monoclinic Hf3ScCaN5 [C2/m] was studied in r²SCAN, where its ρ equals 9.53 g cm⁻³, its cohesion energy equals 6.85 eV atom⁻¹ and its DOS at the Fermi level equals 0.191 per eV per atom.

monoclinic In2Lu4Se7 [P21/m] was studied in r2SCAN+rVV10, where its mean atomic volume equals 26.5 Å3/atom.

Within r²SCAN, tetragonal Al2Ga2TcRe3Si4 [P4mm] is found to have a bulk elastic modulus of 219 GPa.

Within r2SCAN+rVV10, tetragonal FeCu2I4 [I-4] is found to have a maximum on-site magnetic moment of 3.38 Bohr magnetons, a magnetization of 0.00 T and a lowest energy among non-FM spin configurations, referenced to FM of -15 meV per magnetic atom.

Cu4MgO5 [I4/m] was studied in r2SCAN+rVV10, where its ρ equals 6.09 g cm⁻³ and its cohesion energy equals 4.38 eV atom⁻¹.

Within r²SCAN, an orthorhombic TiMgN2(010) slab [Fdd2] is found to have a γ_surf of 1.29 J/m2.

Within HSE06, orthorhombic Hf2Sr3BaO7S [Cmmm] is found to have a calculated bandgap of 4.39 eV.

Within r²SCAN, an orthorhombic Hf3Sc2(100) slab [Cmcm] is found to have a γ_surf of 1.18 J/m2.

Within r²SCAN, the (111) surface of RuO2 [Pa-3] is found to have a WF of 5.67 eV. In the lab, RuO2 (tetragonal, P42/mnm) shows a work function of 5.2 eV.

Mg3Ta2Mo2Si2N10 [P-3m1] (no spin) was studied in r²SCAN, where its ρ equals 7.03 g cm⁻³, its cohesion energy equals 5.85 eV atom⁻¹ and its DOS at the Fermi level equals 0.273 per eV per atom.

Within learned potential, on a structure that it relaxed and DFT didn't, an orthorhombic Pd3Ni3Mo2W(001) slab [Pmmn] is found to have an O adsorption energy from a machine-learned potential (geometry optimized with that potential, not DFT) of -0.16 eV.

thenardite-type Cd2SiO4 was studied in an optimally tuned hybrid (PBE-based, with a spin-orbit correction), where its calculated band gap indirectness (E_dir − Eg) from the optimally tuned hybrid equals 0.11 eV.

Within r²SCAN, Au3Ge2P4 [C2/c] is found to have a ρ of 8.11 g cm⁻³, a signed distance to the hull of all other phases (positive above) of 24 meV atom⁻¹, a cohesion energy of 3.65 eV atom⁻¹ and a DOS at the Fermi level of 0.28 per eV per atom.

Within r2SCAN+rVV10, a triclinic Al9InMg5Te20(425) slab [P1] is found to have a γ_surf of 0.56 J/m2.

FeMo(BO3)2 [R-3] was studied in r2SCAN+U, where its ρ equals 4.68 g cm⁻³ and its signed distance to the hull of all other phases (positive above) equals -6 meV atom⁻¹.

Zn(N3)2 [C2] was studied in HSE06, where its calculated bandgap equals 5.25 eV.